The Al-Si pair (Al_Si–Si_C) in 4H-SiC (space group P6_3mc, hexagonal) (4H polytype, charge 0, spin 1/2, on the quasi-cubic site of C and the quasi-cubic site of Si, about C3v symmetry, nucleus: C with 4 Si at 1.92 to 1.93 Å, 4.9 Å from the atom with the most spin) was studied in DD-PBE0 on HSE06 geometries, where its isotropic ¹³C hyperfine coupling constant equals 12.6 MHz, its anisotropic ¹³C HFC A_aniso (A∥ = A_iso + 2A_aniso) equals 0.21 MHz and its N↑ − N↓ in the atom's Voronoi cell equals 0.002 electrons. The Ge–vacancy pair (Ge_C–V_C) in C (space group Fd-3m, cubic) (charge 0, spin 1, about D3d symmetry, nucleus: C with 3 C at 1.51 to 1.53 Å and 1 Ge at 2.02 Å, with the most spin, mean of 6 alike) was studied in DD-PBE0 on HSE06 geometries, where its isotropic ¹³C hyperfine coupling constant equals 42.9 MHz, its anisotropic ¹³C HFC A_aniso (A∥ = A_iso + 2A_aniso) equals 13.6 MHz and its N↑ − N↓ in the atom's Voronoi cell equals 0.233 electrons.